According to HSE06, Tl₃(CO₃)F [P6₃/m] has a theoretical bandgap of 3.57 eV.